Computed values

tetragonal YNb₂Pd₉ (space group I4/mmm) by HSEsol -> density of states within about 0.4 eV of the Fermi level 0.285 states/eV per atom
ZrWMo2S8 (space group P-6m2), As substituting for S (site 1 of 4), 1 in 24 by rVV10 (remark: doubtful: the cells may differ in a second way, such as a distortion that only some of them made, so their differences needn't come from the stated change) -> density of states within about 0.4 eV of the Fermi level 0.232 states/eV per atom
tetragonal YFeIn₅ (space group P4/mmm), neutral B in an interstitial position, simulation box of 28 atoms by r²SCAN -> density of states within about 0.4 eV of the Fermi level 0.376 states/eV per atom, spin polarisation near the Fermi level 3.02 %, net spin moment of the cell 0.102 μB, largest spin moment on one atom 2.589 μB
tetragonal MgLa₂Zn₄Si₃ (space group P4̄m2), Ni incorporated on the Zn sublattice (site 3 of 3), 25% Ni-doped by GGA-PBEsol -> density of states within about 0.4 eV of the Fermi level 0.371 states/eV per atom
hexagonal ZrNiCuAl (space group P6̄m2), Na incorporated on the Zr sublattice (8-fold site), sublattice concentration 1/8 by r²SCAN+SOC -> density of states within about 0.4 eV of the Fermi level 0.518 states/eV per atom
tetragonal HfAsP (space group P4/nmm) by r²SCAN+SOC -> density of states within about 0.4 eV of the Fermi level 0.307 states/eV per atom
Mg2VO4 (space group Fd-3m), Si substituting for Mg, 1 in 8 by HSE -> density of states within about 0.4 eV of the Fermi level 0.000 states/eV per atom, net spin moment of the cell 6 μB, largest spin moment on one atom 1.578 μB
CoNi6Ge (space group Amm2), far pair by HSE (remark: doubtful: the run may have ended in a false, metastable or unconverged electronic or spin state) -> density of states within about 0.4 eV of the Fermi level 0.272 states/eV per atom, spin polarisation near the Fermi level -22.42 %, net spin moment of the cell 12.35 μB
D019 MoIr₃, Mn incorporated on the Ir sublattice, sublattice concentration 1/18 by r²SCAN+rVV10 -> density of states within about 0.4 eV of the Fermi level 0.543 states/eV per atom
hexagonal CaNi₆As₄ (space group P6̄m2) by GGA-PBEsol -> density of states within about 0.4 eV of the Fermi level 0.590 states/eV per atom
tetragonal Nb₁₁CuO₁₂ (space group I4/mmm) by HSE -> density of states within about 0.4 eV of the Fermi level 0.279 states/eV per atom
monoclinic Ta₂W₃Mo₂ (space group C2/m), neutral Ta-on-W antisite defect (14-fold site), simulation box of 28 atoms by AM05 -> density of states within about 0.4 eV of the Fermi level 0.562 states/eV per atom